Computed values

With r²SCAN+SOC, we obtain for InAl6Sb3As4 (C2/m) (at 8 GPa) a density of states within about 0.4 eV of the Fermi energy of 0.306 states/eV per atom.